First-principles data

r²SCAN+rVV10 predicts that the band of the C-H stretch of CH bonded to two C and Ir (4 modes per cell) at the reacting site after the step O-H* + Ir(MeCp)(chd) → O-Ir(chd)* + MeCpH (chd = 1,3-cyclohexadiene) on hydroxylated (101) face of α-cristobalite SiO2 with 4.9 OH nm⁻² present as single silanols (1.6 nm² cell) (remark: such values missed their lab check in r2SCAN+rVV10; the product may have lower forms) has a min. harmonic freq. in the band of 3111 1/cm, a ν̃_harm of the band's highest-wavenumber component of 3176 1/cm, a harmonic vibrational frequency for an electric field normal to the surface of 3172 1/cm and a harmonic wavenumber ν̃ probed by an in-plane electric field of 3130 1/cm.